Simulation summary

Zn2(O2)F4 (C2/m); r2SCAN+rVV10 shifted to the HSE06 gap; refractive index at 589 nm (at 38° from a): 1.45; refractive index at 589 nm (at 32° from b): 1.47; refractive index at 589 nm (at 21° from c): 1.52
As1 C2 Hf4 Zn1 (P-6m2, #187); r2SCAN; mean interband ε2 from 800 to 2500 nm: 27
Cu3Mn3Se8 (R-3m); HSE06; calculated gap of one spin: 1.56 eV
In4 Mg3 Pd2 (C2/m, #12); r2SCAN; electrons per atom (filled shells, Pd 4d): 9.4; band centre from the Fermi level (filled shells, Pd 4d): -3.42 eV; electrons per atom (filled shells, In 5s): 1.3; band centre from the Fermi level (filled shells, In 5s): -5.64 eV; electrons per atom (filled shells, In 5p): 2.4; band centre from the Fermi level (filled shells, In 5p): -2.84 eV
Nb1 P1 Ru1 (Pnma, #62); r2SCAN; states at the Fermi level per eV per atom of its element (Nb 4d): 0.36; states at the Fermi level per eV per atom of its element (Ru 4d): 0.25; states at the Fermi level per eV per atom of its element (P 3p): 0.033
B4 O12 Sc3 Yb1 (P-1, #2); r2SCAN; hole mass (at 14° from [011]): 2.5 m_e; hole mass (at 20° from [110]): 3.8 m_e; hole mass (at 11° from [1−11]): 7.7 m_e
Ag1 Mg1 S4 U1 (Imma, #74); r2SCAN; nearest neighbours (Ag–S): 2.51 Å; nearest neighbours (Mg–S): 2.58 Å; nearest neighbours (U–S): 2.58 Å
Ca6 Mg5 Sn1 (Cmmm, #65); r2SCAN; states at the Fermi level per eV per atom of its element (Ca 3d): 0.64; states at the Fermi level per eV per atom of its element (Sn 5s): 0.019; states at the Fermi level per eV per atom of its element (Sn 5p): 0.29